HSE run on tetragonal Ba₂TlSbO₆ in I4/m, No. 87, under an applied pressure of 8 GPa finished: lattice constant a = 5.799 Å, lattice constant c = 8.343 Å, density = 8.249 g/cm³, mean distance to the nearest neighbour = 2.137 Å, shortest distance from O to its first shell of neighbours = 1.962 Å, longest distance from O to its first shell of neighbours = 2.180 Å